First-principles data

| crystal | functional | remark | thermochemical threshold at 0 K [eV] |
|---|---|---|---|
| gas-phase dissociative ionization e⁻ + BMe2(NEt2) → BMe(NEt2)⁺ + CH3 + 2 e⁻ | CCSD(T)//ωB97X-D3(BJ) | not checked against measurements | 9.80 |
| gas-phase dissociative ionization e⁻ + SiMe3(OAc) → SiMe2(OAc)⁺ + CH3 + 2 e⁻ | CCSD(T)//ωB97X-D3(BJ) | not checked against measurements | 9.24 |